Calculated properties

## monoclinic Tl3AsSe2S (space group #8)
r2SCAN meta-GGA results
average distance between each Se atom and its closest neighbour: 2.412 Å
average distance between each S atom and its closest neighbour: 2.241 Å

## monoclinic Ga2Se5 (space group #12)
r2SCAN+D3(BJ) results
average distance between each Se atom and its closest neighbour: 2.450 Å

## triclinic Tl4C2Se5S (space group #1)
r2SCAN meta-GGA results
average distance between each Se atom and its closest neighbour: 1.870 Å

## Rb2CaZn2Se3S (space group Cm)
HSE06 hybrid DFT results
average distance between each Se atom and its closest neighbour: 2.449 Å
average distance between each S atom and its closest neighbour: 2.445 Å

## triclinic In2Ba4Te5Se3 (space group #1)
r2SCAN meta-GGA results
average distance between each Se atom and its closest neighbour: 2.607 Å

## triclinic GaAgP2SeS5 (space group #1)
HSE06+D3 results
average distance between each Se atom and its closest neighbour: 2.186 Å

## Li4Si2Se3S3 (space group P1)
DFT (PBEsol) results
average distance between each Se atom and its closest neighbour: 2.223 Å

## orthorhombic TaNa2CsSe2S2 (space group #42)
DFT (PBEsol) results
average distance between each Se atom and its closest neighbour: 2.415 Å